Calculated properties

trigonal Sr2Ag6Sn (space group P-3m1) by r2SCAN -> tin electric field gradient (Vzz) 9.50 ×10²¹ V/m², Sn quadrupolar asymmetry parameter ηQ 0.00
tetragonal IrCuAg (space group P4/nmm) by r2SCAN -> copper electric field gradient (Vzz) 0.62 ×10²¹ V/m², Cu quadrupolar asymmetry parameter ηQ 0.00, absolute value of eQV_zz/h at the copper nucleus 3.32 MHz, highest NQR transition frequency for Cu 1.66 MHz, silver electric field gradient (Vzz) 1.47 ×10²¹ V/m², Ag quadrupolar asymmetry parameter ηQ 0.00
triclinic Na4PdP2S8 (space group P-1) by r2SCAN -> phosphorus electric field gradient (Vzz) 1.80 ×10²¹ V/m², P quadrupolar asymmetry parameter ηQ 0.40
monoclinic Ca2TiVO6 (space group P21/c) by r2SCAN+U -> calcium electric field gradient (Vzz) -2.11 ×10²¹ V/m², Ca quadrupolar asymmetry parameter ηQ 0.43, absolute value of eQV_zz/h at the calcium nucleus 2.08 MHz, highest NQR transition frequency for Ca 0.437 MHz, titanium electric field gradient (Vzz) 3.91 ×10²¹ V/m², Ti quadrupolar asymmetry parameter ηQ 0.13
rhombohedral MnIn4SnSe8 (space group R3m) by r2SCAN+rVV10 -> manganese electric field gradient (Vzz) 0.25 ×10²¹ V/m², Mn quadrupolar asymmetry parameter ηQ 0.00, absolute value of eQV_zz/h at the manganese nucleus 1.96 MHz, highest NQR transition frequency for Mn 0.587 MHz, tin electric field gradient (Vzz) -1.29 ×10²¹ V/m², Sn quadrupolar asymmetry parameter ηQ 0.00
tetragonal SrCaLa2Ru (space group P4/mmm) by r2SCAN -> strontium electric field gradient (Vzz) -0.42 ×10²¹ V/m², Sr quadrupolar asymmetry parameter ηQ 0.00, absolute value of eQV_zz/h at the strontium nucleus 3.07 MHz, highest NQR transition frequency for Sr 0.511 MHz, calcium electric field gradient (Vzz) -5.58 ×10²¹ V/m², Ca quadrupolar asymmetry parameter ηQ 0.00
rhombohedral TlZn4Sb3O12 (space group R3) by r2SCAN -> thallium electric field gradient (Vzz) 7.80 ×10²¹ V/m², Tl quadrupolar asymmetry parameter ηQ 0.00, antimony electric field gradient (Vzz) -5.02 ×10²¹ V/m², Sb quadrupolar asymmetry parameter ηQ 0.76, absolute value of eQV_zz/h at the antimony nucleus 65.9 MHz, highest NQR transition frequency for Sb 18.1 MHz
PtCOCl2 (space group P42/m) by r2SCAN+rVV10 -> carbon electric field gradient (Vzz) -6.14 ×10²¹ V/m², C quadrupolar asymmetry parameter ηQ 0.07, oxygen electric field gradient (Vzz) -0.89 ×10²¹ V/m², O quadrupolar asymmetry parameter ηQ 0.60, absolute value of eQV_zz/h at the oxygen nucleus 0.554 MHz, highest NQR transition frequency for O 0.157 MHz
SrCaGa (space group Pnma) by r2SCAN -> strontium electric field gradient (Vzz) -1.08 ×10²¹ V/m², Sr quadrupolar asymmetry parameter ηQ 0.69, absolute value of eQV_zz/h at the strontium nucleus 7.95 MHz, highest NQR transition frequency for Sr 1.27 MHz, calcium electric field gradient (Vzz) 0.35 ×10²¹ V/m², Ca quadrupolar asymmetry parameter ηQ 0.75
monoclinic Ba2HfS4 (space group P21/m) by r2SCAN+rVV10 -> hafnium electric field gradient (Vzz) 10.2 ×10²¹ V/m², Hf quadrupolar asymmetry parameter ηQ 0.28, absolute value of eQV_zz/h at the hafnium nucleus 831 MHz, highest NQR transition frequency for Hf 177 MHz
monoclinic La6SbTe3S2 (space group C2/m) by r2SCAN+rVV10 -> antimony electric field gradient (Vzz) 0.86 ×10²¹ V/m², Sb quadrupolar asymmetry parameter ηQ 0.64, absolute value of eQV_zz/h at the antimony nucleus 11.3 MHz, highest NQR transition frequency for Sb 3.18 MHz, sulfur electric field gradient (Vzz) 0.32 ×10²¹ V/m², S quadrupolar asymmetry parameter ηQ 0.48
monoclinic W2Mo (space group C2/m) by r2SCAN -> molybdenum electric field gradient (Vzz) 0.93 ×10²¹ V/m², Mo quadrupolar asymmetry parameter ηQ 0.02, absolute value of eQV_zz/h at the molybdenum nucleus 0.493 MHz, highest NQR transition frequency for Mo 0.148 MHz
trigonal Sr6CuAu (space group P-31c) by r2SCAN -> strontium electric field gradient (Vzz) -4.67 ×10²¹ V/m², Sr quadrupolar asymmetry parameter ηQ 0.34, absolute value of eQV_zz/h at the strontium nucleus 34.4 MHz, highest NQR transition frequency for Sr 5.68 MHz, copper electric field gradient (Vzz) 0.36 ×10²¹ V/m², Cu quadrupolar asymmetry parameter ηQ 0.00
monoclinic K2MnI4 (space group P21/m) by r2SCAN+U+rVV10 -> manganese electric field gradient (Vzz) 1.04 ×10²¹ V/m², Mn quadrupolar asymmetry parameter ηQ 0.06, absolute value of eQV_zz/h at the manganese nucleus 8.28 MHz, highest NQR transition frequency for Mn 2.48 MHz
ZnH4C4O4 (space group C2) by r2SCAN -> zinc electric field gradient (Vzz) 0.93 ×10²¹ V/m², Zn quadrupolar asymmetry parameter ηQ 0.62, absolute value of eQV_zz/h at the zinc nucleus 2.75 MHz, highest NQR transition frequency for Zn 0.775 MHz
Cu2MgTe3 (space group P21/m) by r2SCAN+rVV10 -> magnesium electric field gradient (Vzz) -0.64 ×10²¹ V/m², Mg quadrupolar asymmetry parameter ηQ 0.95, absolute value of eQV_zz/h at the magnesium nucleus 3.09 MHz, highest NQR transition frequency for Mg 0.823 MHz